Calculated properties

HSEsol predicts that a complex of a lanthanum-site vacancy and an oxygen-site vacancy (VLa–VO) in rhombohedral lanthanum aluminate (in its lowest form at each charge) (remark: rough, as the host's stress is far from linear; not checked against measurements) has a pressure coefficient of the energy separation from the VBM up to the (0/-1) level of -1 meV/GPa and a pressure coefficient of EC − ε(0/-1) of -10 meV/GPa.
DFT-HSE06 gives C on O's site next to Ti on Hf's site in monoclinic HfO2 (P21/c) (in its lowest form at each charge) (remark: an unsure charge correction; energies and stresses disagree on it; its two charges lie on unlike sites or axes; not checked against measurements) a pressure coefficient of the energy separation from the VBM up to the (+4/+2) level of -20 meV/GPa and a pressure coefficient of EC − ε(+4/+2) of 20 meV/GPa.